First-principles data

ScZnGaAl (Pmmm) by r²SCAN => first-neighbor distance r(Sc–Ga) 2.85 Å, first-neighbor distance r(Zn–Al) 2.85 Å
K2Au2P2Se6 (C2/m) by r²SCAN+rVV10 => first-neighbor distance r(P–Se) 2.14 Å, first-neighbor distance r(Au–Se) 2.42 Å, first-neighbor distance r(K–Se) 3.35 Å
Sc3TlB (Pm-3m) by r²SCAN => first-neighbor distance r(Sc–B) 2.34 Å, first-neighbor distance r(Sc–Tl) 3.31 Å
Sr3Mg4In2 (C2/m) by r²SCAN => first-neighbor distance r(Mg–In) 2.97 Å, first-neighbor distance r(Sr–Mg) 3.48 Å
Li3V(HPO4)(PO4)(OH) (C2/m) by r²SCAN+U => first-neighbor distance r(H–O) 0.97 Å, first-neighbor distance r(P–O) 1.51 Å, first-neighbor distance r(Li–O) 1.83 Å, first-neighbor distance r(V–O) 1.98 Å
CsMgTiI6 (C2) by r²SCAN+U+rVV10 => first-neighbor distance r(Ti–I) 2.82 Å, first-neighbor distance r(Mg–I) 2.89 Å, first-neighbor distance r(Cs–I) 3.77 Å
Cs3Tl3VI8 (R-3m) by r²SCAN+U+rVV10 => first-neighbor distance r(V–I) 2.93 Å, first-neighbor distance r(Tl–I) 3.49 Å, first-neighbor distance r(Cs–I) 3.72 Å
Sc3Rh2Si2 (Pbcm) by r²SCAN => first-neighbor distance r(Rh–Si) 2.40 Å, first-neighbor distance r(Sc–Rh) 2.71 Å